Computed values

When AlN₃ScY (P3m1, #156) is calculated with RPBE, the mean electron effective mass is 0.28 m_e. When wurtzite boron nitride is calculated with PBE, the mean electron effective mass is 0.42 m_e. We ran PBEsol on O₈SiSn₃ (Immm, #71) and found that its mean electron effective mass is 0.22 m_e. When Ca₄SSe₃ (Pm3̄m, #221) is calculated with PBE, the mean electron effective mass is 0.39 m_e.